Calculated properties

Calculations on the initial uptake of tricarbonyl(trimethylenemethane)ruthenium with no inhibitor on bare Ru(0001) versus α-cristobalite SiO2(101) with 4.9 NH2 per nm² (precursor pressure of 10 Pa) with transition-state theory on rev-vdW-DF2//r2SCAN+rVV10 (no better than guessing on published processes) (remark: this method missed its lab check on sticking probabilities; first steps on ideal surfaces, not a film's selectivity; the limits are for a further step that takes 1 s or no time; the slab has a lower form; this approach missed its lab check on selectivity; uptake on Ru(0001) may be too high; uptake on aminated cristobalite may be too low) yield a lower limit of log10 of the uptake rate on Ru(0001) over that on aminated cristobalite (150 °C) of 13.2, a lower limit of log10 of the uptake rate on Ru(0001) over that on aminated cristobalite (250 °C) of 11.6, a lower limit of log10 of the uptake rate on Ru(0001) over that on aminated cristobalite (350 °C) of 10.5, a upper limit of log10 of the uptake rate on Ru(0001) over that on aminated cristobalite (150 °C) of 17.1, a upper limit of log10 of the uptake rate on Ru(0001) over that on aminated cristobalite (250 °C) of 15.4 and a upper limit of log10 of the uptake rate on Ru(0001) over that on aminated cristobalite (350 °C) of 13.5.